Computed values

Q: What does PBEsol give for Fe2Co2Ni3Pt (Fmmm)?
A: The ΔH_mix relative to FeCoNi2 (P4/mmm) and FeCoPt2 (P4/mmm) is 5.396 meV per atom, the Hill-averaged Poisson ratio is 0.280, the aggregate compressional wave velocity VP is 5.951 km/s, the aggregate shear-wave velocity VS is 3.288 km/s and the Debye temperature from elastic constants is 485.8 K.